Computed values

formula & space group & system & functional & ionisation energy [eV] \\
\hline
chalcopyrite In$_{0.5}$Al$_{0.5}$As(001) slab & - & terminated by half a layer of InAl over 2 As, from the bulk band edges & r²SCAN+rVV10 & 5.10 \\
V(PO4)F & C2/c & (111) surface, ending in O (out of OF) over PO, from the bulk band edges & r²SCAN+U & 7.42 \\